Calculations on Eu₃BO₆ in Cmc2₁, orthorhombic with r²SCAN yield a magnetic moment per atom of 1.80 μB/atom.

With r2SCAN+U, we obtain for La2TeF4 in R-3m a magnetic moment per atom of 0.00 μB/atom.

With r²SCAN, we obtain for plutonium chromium hydride (PuCrH₉) in P-6m2, hexagonal a magnetic moment per atom of 0.00 μB/atom.

With r²SCAN, we obtain for intermetallic Zr₅Pt₃Cu in P6₃/mcm, hexagonal (remark: the magnetic order is undecided) a magnetic moment per atom of 0.00 μB/atom.

Calculations on Na2LiNiH6 in Fm-3m with r²SCAN yield a magnetic moment per atom of 0.09 μB/atom.

With GGA-PBE, we obtain for intermetallic CaZrIr₄ in F-43m, cubic a magnetic moment per atom of 0.00 μB/atom.

With r2SCAN+rVV10, we obtain for rubidium tin iodide (Rb₅Sn₂I₃) in C2, monoclinic a magnetic moment per atom of 0.00 μB/atom.

With GGA-PBE, we obtain for KCuCoS2 in Cccm a magnetic moment per atom of 0.00 μB/atom.

With r2SCAN+U+rVV10, we obtain for barium manganese tetrafluoride in Cmc2₁, orthorhombic a magnetic moment per atom of 0.00 μB/atom.

Calculations on titanium tantalum nitride (Ti₃Ta₂N₆) in I-4m2, tetragonal with GGA-PBEsol yield a magnetic moment per atom of 0.00 μB/atom.

Calculations on Ca2Hf5O12 in P-1 with r²SCAN yield a magnetic moment per atom of 0.00 μB/atom.

Calculations on Ba₆(S₃)(SH)₂SF₆ in P1, triclinic with r2SCAN+rVV10 yield a magnetic moment per atom of 0.00 μB/atom.

Calculations on thallium palladium fluoride (TlPdF₃) in Pm-3m, cubic with r²SCAN yield a magnetic moment per atom of 0.40 μB/atom.

Calculations on Mg₃TeS₂ in Cmc2₁, orthorhombic with r2SCAN+rVV10 yield a magnetic moment per atom of 0.00 μB/atom.

Calculations on Nb2CoB2 in P4/mbm with r²SCAN yield a magnetic moment per atom of 0.41 μB/atom.

Calculations on Cs₈Fe₂O₃Te₄ in P-3m1, trigonal with r2SCAN+rVV10 yield a magnetic moment per atom of 0.00 μB/atom.